compound, system, method, remark, result
"F-covered Si0.5Ge0.5(100) surface (2×1, 1 F on each dimer atom)", "etch step (*Si)GeF3 + HF(g) → *SiH + GeF4(g) (HF breaking the last Ge-Si back bond; once the site has reacted with 2 F2), at the Ge that starts bonded to F at 1.70, F at 1.76, F at 1.76, F at 2.27 and Si at 2.37 Å, whose 2.37 Å bond breaks, 1.22 nm² cell", HSE06-D3(BJ)//r2SCAN+rVV10, not checked against measurements; one random arrangement of the alloy, E_ads = E(surface + reactant) − E(surface) − E(reactant) -0.26 eV
HfF4(100) slab, "ligand transfer F* + TiCl4 → Cl* + TiFCl3, which hands Cl to a top Hf atom (originally bonded to 6 F; already with 1 Cl in place of as many F), A = 1.52 nm² per surface cell", RPBE//r2SCAN+rVV10, not checked against measurements, "E_ads of the reactant prior to reaction (more negative = stronger binding) 0.95 eV; ΔE_rxn (separated reactants → separated products) 0.41 eV; reaction energy to the adsorbed products, referenced to the separated reactants, excluding desorption 0.97 eV; product desorption energy -0.56 eV"
β-Si3N4(0001) with 6.0 NH2 and 6.0 NH per nm², "etch step (*N)2(*NH)Si(OCH3) + H2O(g) → (*N)2(*NH)Si(OH) + CH3OH(g) (H2O replacing OCH3), 1.50 nm² cell", HSE06-D3(BJ)//r2SCAN+rVV10 with a ωB97M-V cluster correction, not checked against measurements, E_ads = E(surface + reactant) − E(surface) − E(reactant) -0.48 eV; ΔE (separated reactants → separated products) -0.21 eV; E(adsorbed products) − E(separated reactants) -0.77 eV; desorption energy of the gas-phase product 0.56 eV
ZnF2(110) slab, "ligand transfer F* + GaCl3 → Cl* + GaFCl2, which hands Cl to a top Zn atom (originally bonded to 5 F), A = 1.65 nm² per surface cell", ωB97M-V//r2SCAN+rVV10, not checked against measurements, E_ads of the reactant prior to reaction (more negative = stronger binding) -2.04 eV; ΔE_rxn (separated reactants → separated products) 0.07 eV